monoclinic Cs$_2$CaMn$_2$Te$_4$ (C2/m), +2.4% isotropic strain within the (010) plane; vdW-DF-cx; total magnetic moment per atom: 0.00 μB/atom
hexagonal MnFe (P6mm); rSCAN; electronic density of states near the Fermi level (within about 0.2 eV): 0.612 states/eV per atom; spin polarisation near the Fermi level: -46.77 %; largest on-site spin moment: 3.712 Bohr magnetons
KNbO3 (Amm2), at 10 GPa; HSE06+BSE; index of refraction at 589 nm (excitons included): 2.435; vs measured: KNbO3 (Amm2) at ambient pressure: refractive index = 2.2912 (single crystal, at 600 nm)
MoP (P63/mmc), +1% biaxial strain in the (0001) plane; r2SCAN meta-GGA; electronic density of states near the Fermi level (within about 0.2 eV): 0.406 states/eV per atom; mean Fermi velocity ⟨v$_F$⟩: 6.066 10⁵ m/s; ΔE vs. the undeformed cell: 3.019 meV/atom; ⟨σ$_∥$⟩ (tension positive): 3.555 GPa
tetragonal CrCo$_2$Ge (P4/mmm), at p = 6 GPa; WC; electronic density of states near the Fermi level (within about 0.2 eV): 0.479 states/eV per atom; mean Fermi velocity ⟨v$_F$⟩: 2.519 10⁵ m/s; spin polarisation near the Fermi level: 88.92 %; largest on-site spin moment: 1.955 Bohr magnetons
trigonal K$_2$AlF$_6$ (P$\bar{3}$m1), at p = 15 GPa; DFT (PBEsol); electronic density of states near the Fermi level (within about 0.2 eV): 1.214 states/eV per atom; shear modulus (VRH average): 30.60 GPa; VRH-averaged elastic modulus E: 83.89 GPa; C$_{11}$: 151.8 GPa; C$_{12}$: 88.90 GPa; C$_{13}$: 87.74 GPa
rhombohedral BaBi$_2$Sc$_2$O$_7$ (R32); DFT (PBEsol); calculated min. direct gap: 3.642 eV
cubic Rb$_2$MgHgF$_6$ (Fm$\bar{3}$m); PBEsol+D3; shear modulus (VRH average): 25.98 GPa; VRH-averaged elastic modulus E: 68.85 GPa; C$_{11}$: 109.8 GPa; C$_{12}$: 43.54 GPa; C$_{44}$: 22.07 GPa